First-principles data

InZnH$_{3}$ (Pm$\bar{3}$m) by GGA-PBEsol -> density of states at the Fermi level 0.171 states/eV per atom
CuCoPtNi (Pmmm), -1.5% (100) biaxial strain by LDA -> density of states at the Fermi level 1.358 states/eV per atom, mean Fermi velocity 2.657 10⁵ m/s, spin polarisation near the Fermi level -57.92 %, largest spin moment on one atom 1.574 μB, energy relative to the unstrained cell 4.234 meV/atom, mean in-plane stress, positive in tension -4.270 GPa
Ti$_{2}$Se$_{3}$Te (P3m1) by PBE+D3(BJ) -> density of states at the Fermi level 0.484 states/eV per atom
CaZrC$_{4}$ (P$\bar{1}$) by r²SCAN -> density of states at the Fermi level 0.236 states/eV per atom
CdAuP$_{3}$ (C2/m) by GGA-PBEsol -> density of states at the Fermi level 0.214 states/eV per atom
AuIn$_{2}$ (P$\bar{3}$m1) by LDA -> density of states at the Fermi level 0.339 states/eV per atom
CaGa$_{5}$ (F$\bar{4}$3m) by r²SCAN+D3(BJ) -> density of states at the Fermi level 0.569 states/eV per atom
TaP (P$\bar{6}$m2) by GGA-PBEsol -> density of states at the Fermi level 0.141 states/eV per atom
rutile PtO2 (P42/mnm) by r²SCAN -> density of states at the Fermi level 0.295 states/eV per atom
Cu2Ga2SSe3 (P3m1) by PBE+D3(BJ) (remark: doubtful) -> density of states at the Fermi level 0.523 states/eV per atom
alpha-SnO (P4/nmm), -1.5% (001) biaxial strain by r²SCAN+rVV10 -> density of states at the Fermi level 0.020 states/eV per atom
Cd4S2TeSe (P4mm) by rVV10 -> density of states at the Fermi level 0.132 states/eV per atom
WVS₂Te₂ (P3m1) by GGA-PBE -> density of states at the Fermi level 0.261 states/eV per atom, spin polarisation near the Fermi level -50.82 %, largest spin moment on one atom 0.899 μB
Cu by r²SCAN -> density of states at the Fermi level 0.277 states/eV per atom, mean Fermi velocity 11.81 10⁵ m/s
Ru$_{3}$PtRh$_{2}$ (P3m1), -1% (0001) biaxial strain by LDA -> density of states at the Fermi level 1.160 states/eV per atom, mean in-plane stress, positive in tension -6.782 GPa
alpha-Ti$_{3}$Au by GGA-PBE -> density of states at the Fermi level 1.865 states/eV per atom, shear modulus (Hill average) 30.52 GPa, Young's modulus (Hill average) 85.11 GPa, elastic constant C11 165.7 GPa, elastic constant C12 118.7 GPa, elastic constant C44 36.36 GPa